At the HSE06 level, Ni12CoFe3 (Amm2, No. 38) (remark: doubtful: it includes the strain energy of another functional's geometry) shows an energy of mixing from CoNi3 and FeNi3 in the I4/mmm structure of -2.254 meV/atom.